Computed values

With r2SCAN, we obtain for Al2 Cs2 P2 S1 (space group C2/m) (+2% biaxial strain in the (001) plane, other dimensions held) a computed energy band gap of 2.22 eV.